Simulation summary

monoclinic Hf$_{3}$ScTe$_{8}$ in C2/m, ultrathin sheet, 1 layer by LDA (remark: doubtful: it includes the strain energy of another functional's geometry) → formation enthalpy -0.7 eV per atom
rhombohedral Ca$_{3}$Ba$_{3}$AsP$_{5}$ in R3 by GGA-PBEsol → formation enthalpy -1.1 eV per atom
ScSbSe3 in P21/m by r2SCAN+rVV10 → formation enthalpy -1.1 eV per atom
rhombohedral Bi$_{2}$SrLi$_{4}$ in R-3m by r²SCAN → formation enthalpy -0.8 eV per atom
cubic Rh$_{4}$Ti$_{4}$As$_{3}$P in P-43m by r²SCAN → formation enthalpy -1.0 eV per atom
monoclinic Mo$_{5}$S$_{7}$SeTe$_{2}$ in Cm, ultrathin sheet, 1 layer by SevenNet-l3i5+D3(BJ) (machine-learned potential) → formation enthalpy -0.7 eV per atom
orthorhombic Hg$_{3}$Pd$_{6}$Mg$_{3}$La$_{2}$Sr in F222 by SevenNet-0 (machine-learned potential) → formation enthalpy -0.6 eV per atom
tetragonal HfFr$_{4}$Te$_{4}$ in I-42m by r²SCAN → formation enthalpy -1.2 eV per atom
monoclinic Al$_{2}$AsN in Cm by HSE (remark: doubtful: it includes the strain energy of another functional's geometry) → formation enthalpy -0.8 eV per atom
hexagonal InYO$_{3}$ in P6$_{3}$cm by WC (remark: doubtful: it includes the strain energy of another functional's geometry) → formation enthalpy -2.7 eV per atom
monoclinic NbTaLi$_{6}$O$_{8}$ in Pm by LDA (remark: doubtful: it includes the strain energy of another functional's geometry) → formation enthalpy -2.7 eV per atom
orthorhombic Cu$_{2}$Ru$_{10}$W$_{3}$Mo in Imm2 by HSE → formation enthalpy 0.0 eV per atom
tetragonal Ta$_{2}$TiZr$_{5}$N$_{2}$ in I4/mmm by HSE → formation enthalpy -0.7 eV per atom
monoclinic Ga$_{6}$S$_{6}$TeSe$_{2}$ in C2/m by r2SCAN+D3(BJ) (remark: doubtful: it includes the strain energy of another functional's geometry) → formation enthalpy -0.6 eV per atom
rhombohedral CuRh$_{4}$Sc$_{3}$ in R-3m by r²SCAN → formation enthalpy -0.9 eV per atom
Nb2CoIr in Pmn21 by r²SCAN → formation enthalpy -0.3 eV per atom